Task: estimate the HSE06 on r²SCAN+rVV10 geometries result for tetragonal (P42/nmc) Hf0.5Zr0.5O2 with Ca on 3.12% of the cation sites and Ta on 6.25% of the cation sites (stress-free, one quasi-random Zr15Hf14Ta2CaO64 cell) (remark: the same calculation in r2SCAN+rVV10 missed its lab check; the tetragonal cell is distorted, and is tetragonal only on average).
Answer: ΔE relative to the polar Pca2_1 phase 39.7 meV per formula unit

Task: estimate the DFT (PBEsol) result for monoclinic (P21/c) Hf0.5Zr0.5O2 with Sr on 3.12% of the cation sites and W on 3.12% of the cation sites (stress-free, one quasi-random Hf15Zr15SrWO64 cell) (remark: not checked against measurements).
Answer: ΔE relative to the polar Pca2_1 phase -46.4 meV per formula unit

Task: estimate the DFT (PBEsol) result for La,V co-doped antipolar orthorhombic Pbca ZrO₂ with 3.12% La and 3.12% V on the cation sites (relaxed lattice parameters and positions (zero stress), one Zr₃₀LaVO₆₄ SQS, no configurational averaging) (remark: not checked against measurements).
Answer: ΔE relative to the polar Pca2_1 phase -5.8 meV per formula unit

Task: estimate the HSE06 on r²SCAN+rVV10 geometries result for P21/c monoclinic ZrO₂ with cation-site Sc (3.12%) and anion-site Cl (1.56%) (relaxed lattice parameters and positions (zero stress), one Zr₃₁ScO₆₃Cl SQS, no configurational averaging) (remark: not checked against measurements).
Answer: ΔE relative to the polar Pca2_1 phase -57.5 meV per formula unit

Q: What does r²SCAN+rVV10 give for charge-compensated Sc-doped tetragonal Hf₀.₇₅Zr₀.₂₅O₂ (P42/nmc) with Sc on 6.25% of cation sites and vacancies on 1.56% of O sites (relaxed lattice parameters and positions (zero stress), one Hf₂₃Zr₇Sc₂O₆₃ SQS, no configurational averaging) (remark: this method missed its lab check)?
A: The ΔE relative to the polar Pca2_1 phase is 45.4 meV per formula unit.

Q: What does DFT (PBEsol) give for Pbca-phase HfO₂:Sr (Sr on 3.12% of cation sites) with compensating vacancies on 1.56% and further uncompensated vacancies on 3.12% of O sites (relaxed lattice parameters and positions (zero stress), one Hf₃₁SrO₆₁ SQS, no configurational averaging) (remark: not checked against measurements)?
A: The ΔE relative to the polar Pca2_1 phase is -12.2 meV per formula unit.

Q: What does DFT (PBEsol) give for antipolar orthorhombic (Pbca) ZrO2 with Nb on 6.25% of the cation sites and N on 3.12% of the anion sites (stress-free, one quasi-random Zr30Nb2O62N2 cell) (remark: not checked against measurements)?
A: The ΔE relative to the polar Pca2_1 phase is -6.9 meV per formula unit.

Task: estimate the DFT (PBEsol) result for monoclinic Hf₀.₂₅Zr₀.₇₅O₂, space group P21/c, with Ti substituted on 6.25% of the cation sublattice (relaxed lattice parameters and positions (zero stress), one Zr₂₃Hf₇Ti₂O₆₄ SQS, no configurational averaging) (remark: not checked against measurements).
Answer: ΔE relative to the polar Pca2_1 phase -57.6 meV per formula unit

Task: estimate the DFT (PBEsol) result for tetragonal HfO₂:La,V (P42/nmc, 3.12% La and 3.12% V relative to all cations) (relaxed lattice parameters and positions (zero stress), one Hf₃₀LaVO₆₄ SQS, no configurational averaging) (remark: the same calculation in r2SCAN+rVV10 missed its lab check; the tetragonal cell is distorted, and is tetragonal only on average).
Answer: ΔE relative to the polar Pca2_1 phase 23.7 meV per formula unit

Task: estimate the DFT (LDA) result for Ca,Mo co-doped antipolar orthorhombic Pbca ZrO₂ with 6.25% Ca and 6.25% Mo on the cation sites (relaxed lattice parameters and positions (zero stress), one Zr₂₈Ca₂Mo₂O₆₄ SQS, no configurational averaging) (remark: not checked against measurements).
Answer: ΔE relative to the polar Pca2_1 phase -10.5 meV per formula unit

Task: estimate the DFT (LDA) result for vacancy-compensated Ho-doped Hf₀.₅Zr₀.₅O₂ (monoclinic, P21/c) with 18.8% Ho on cation sites and 4.69% vacancies on O sites (relaxed lattice parameters and positions (zero stress), one Hf₁₃Zr₁₃Ho₆O₆₁ SQS, no configurational averaging) (remark: not checked against measurements; the polar phase is strongly distorted; a more distorted form of the stress-free polar phase is lower).
Answer: ΔE relative to the polar Pca2_1 phase -4.9 meV per formula unit

Q: What does DFT (LDA) give for La-substituted Pbca Hf₀.₇₅Zr₀.₂₅O₂ (antipolar orthorhombic), La/(all cations) = 6.25%, compensating O vacancy site fraction = 1.56% (relaxed lattice parameters and positions (zero stress), one Hf₂₃Zr₇La₂O₆₃ SQS, no configurational averaging) (remark: not checked against measurements)?
A: The ΔE relative to the polar Pca2_1 phase is -10.2 meV per formula unit.

Q: What does r²SCAN+rVV10 give for antipolar Hf₀.₅Zr₀.₅O₂ (orthorhombic, Pbca, No. 61) with cation-site occupancies of 6.25% La and 6.25% Gd and a compensating O-site vacancy fraction of 3.12% (relaxed lattice parameters and positions (zero stress), one Hf₁₄Zr₁₄La₂Gd₂O₆₂ SQS, no configurational averaging) (remark: not checked against measurements)?
A: The ΔE relative to the polar Pca2_1 phase is -1.1 meV per formula unit.

Task: estimate the HSE06 on r²SCAN+rVV10 geometries result for antipolar orthorhombic (Pbca) Hf0.5Zr0.5O2 with Eu on 18.8% of the cation sites and compensating vacancies on 4.69% of the O sites (stress-free, one quasi-random Hf13Zr13Eu6O61 cell) (remark: not checked against measurements; the polar phase is strongly distorted; a more distorted form of the stress-free polar phase is lower; the antipolar phase is strongly distorted; a more distorted form of the stress-free antipolar phase is lower).
Answer: ΔE relative to the polar Pca2_1 phase -15.4 meV per formula unit

Task: estimate the r²SCAN+rVV10 result for Ba,Ta co-doped antipolar orthorhombic Pbca Hf₀.₅Zr₀.₅O₂ with 3.12% Ba and 6.25% Ta on the cation sites (relaxed lattice parameters and positions (zero stress), one Zr₁₅Hf₁₄Ta₂BaO₆₄ SQS, no configurational averaging) (remark: not checked against measurements).
Answer: ΔE relative to the polar Pca2_1 phase -18.2 meV per formula unit

Q: What does HSE06 on r²SCAN+rVV10 geometries give for tetragonal ZrO₂:Ba,W (P42/nmc, 6.25% Ba and 6.25% W relative to all cations) (relaxed lattice parameters and positions (zero stress), one Zr₂₈Ba₂W₂O₆₄ SQS, no configurational averaging) (remark: the same calculation in r2SCAN+rVV10 missed its lab check; the tetragonal cell is distorted, and is tetragonal only on average)?
A: The ΔE relative to the polar Pca2_1 phase is -21.9 meV per formula unit.